DFT results

1. bare MgO(100) surface, one impact of a neutral 25 eV Ar atom, incident along the normal, on a line that passes 0.62 Å from O at the top and 1.48 Å from Mg at the top, slab at 0 K: r2SCAN molecular dynamics (remark: one trajectory, not a mean) maximum depth d<sub>max</sub> of Ar below the topmost host atom (negative above it) -0.29 Å, projectile–Mg distance of closest approach 1.79 Å, projectile–O distance of closest approach 1.69 Å
2. alpha-cristobalite SiO<sub>2</sub> (101) (fluorine coverage: 4.9 atoms/nm²), one impact of a neutral 50 eV Ar atom, normal incidence at 0 K, aimed 0.1 Å off the highest Si, the path missing an F 1.3 Å above the top by 0.72 Å and an Si 0.1 Å below the top by 0.10 Å: r2SCAN molecular dynamics (remark: one trajectory, not a mean) maximum depth d<sub>max</sub> of Ar below the topmost host atom (negative above it) -0.92 Å, projectile–F distance of closest approach 1.44 Å, projectile–O distance of closest approach 1.74 Å, projectile–Si distance of closest approach 1.74 Å, maximum Si recoil energy in the slab 3.51 eV, maximum O recoil energy in the slab 4.02 eV
3. F/Si(100) at a coverage of 13.5 atoms/nm² (starting from the clean p(2×2) buckled-dimer surface), one impact of a neutral 50 eV Ar atom, vertical incidence, aimed 0.1 Å from the highest Si, line passing 1.30 Å from an F at z = +0.8 Å and 1.50 Å from an F at z = +0.6 Å (z up from the top), slab 0 K: r2SCAN molecular dynamics (remark: the slab is thin for this impact; one trajectory, not a mean) maximum depth d<sub>max</sub> of Ar below the topmost host atom (negative above it) -1.04 Å
4. clean (110) surface of molybdenum, one impact of a neutral 35 eV Ar atom, impact along the surface normal, target point offset 0.1 Å from the highest Mo, lateral distances 0.10 Å to top Mo and 1.47 Å to subsurface Mo (2.1 Å deep), substrate temperature 0 K: r2SCAN molecular dynamics (remark: one trajectory, not a mean) maximum depth d<sub>max</sub> of Ar below the topmost host atom (negative above it) -1.30 Å, projectile–Mo distance of closest approach 1.43 Å, maximum Mo recoil energy in the slab 23.40 eV
5. (0001) surface of β-Si<sub>3</sub>N<sub>4</sub> bearing 6.0 NH<sub>2</sub> and 6.0 NH per nm², with 6.0 NH<sub>2</sub> per nm² replaced by Cl, one impact of a neutral 25 eV Ar atom, perpendicular incidence, path 0.08 Å from H lying 0.7 Å above the top and 0.49 Å from N lying 0.1 Å below the top, slab temperature 0 K: r2SCAN molecular dynamics (remark: one trajectory, not a mean) maximum depth d<sub>max</sub> of Ar below the topmost host atom (negative above it) -0.19 Å, projectile–Cl distance of closest approach 2.40 Å, projectile–H distance of closest approach 1.42 Å, projectile–N distance of closest approach 1.85 Å, projectile–Si distance of closest approach 2.36 Å, maximum Si recoil energy in the slab 1.63 eV